Computed values

monoclinic barium bismuth oxide in C2/m (uniaxial [001] strain of +1.5%) was studied in SCAN+rVV10, where its calculated smallest direct gap equals 1.431 eV.

Cd$_2$GaBiO$_6$ in R3 was studied in GW (G0W0@r²SCAN), where its calculated smallest direct gap equals 1.290 eV.

Li6PO5F in F-43m was studied in HSE06, where its calculated smallest direct gap equals 7.278 eV and its median energy of the optical transitions equals 14.05 eV.

Within HSE06, Cd$_3$PbSeTe$_3$ in P3m1 is found to have a calculated smallest direct gap of 1.256 eV and a hole mass (harmonic mean over directions) of 0.387 m_e.

lead(II) carbonate (PbCO$_3$) in Pmmn (under 4 GPa) was studied in TASK, where its calculated smallest direct gap equals 5.190 eV. Experimentally, PbCO3 (Pnma) at ambient pressure has a band gap of 4.4 eV.

AlB5N6 in P3m1 (at 9 GPa) was studied in GW (G0W0@PBE), where its calculated smallest direct gap equals 6.229 eV.

ordered Al$_{0.5}$Ga$_{0.5}$Te in Cm (-3% equibiaxial strain in (001)) was studied in HSE06+D3, where its calculated smallest direct gap equals 2.293 eV, its hole mass (harmonic mean over directions) equals 0.357 m_e, its energy relative to the unstrained cell equals 16.44 meV/atom and its mean in-plane stress, positive in tension equals -2.899 GPa.

K$_2$NaYCl$_6$ in R$\bar{3}$ (-1.5% equibiaxial strain in (0001)) was studied in HSE06, where its calculated smallest direct gap equals 6.822 eV, its median energy of the optical transitions equals 11.21 eV, its energy relative to the unstrained cell equals 1.694 meV/atom and its mean in-plane stress, positive in tension equals -0.540 GPa.

ScAgCr$_2$O$_8$ in I$\bar{4}$m2 (under 8 GPa) was studied in r2SCAN, where its calculated smallest direct gap equals 0.408 eV.

TiSn3S7Se in R3m (+2% uniaxial strain along [0001], other dimensions held) was studied in PBEsol, where its calculated smallest direct gap equals 0.468 eV.

Al$_3$PAs$_2$ in I$\bar{4}$m2 (with the lattice vectors of Ga$_3$PAs$_2$) was studied in HSE06, where its calculated smallest direct gap equals 2.537 eV.

Within HSE06, Au$_2$CdSiSeTe$_3$ in P1 is found to have a calculated smallest direct gap of 1.347 eV.

C12H14N4O2 in P21/c (at 6 GPa) was studied in HSE06+D3, where its calculated smallest direct gap equals 4.182 eV.

Within DSH, LaLiCdAs$_2$ in P3m1 (-1.5% equibiaxial strain in (0001)) is found to have a calculated smallest direct gap of 1.607 eV.

LiGaC$_4$N$_4$ in P$\bar{4}$3m was studied in SCAN+rVV10, where its calculated smallest direct gap equals 6.857 eV.

Within MS0, AgBr$_3$ in R$\bar{3}$m is found to have a calculated smallest direct gap of 0.694 eV.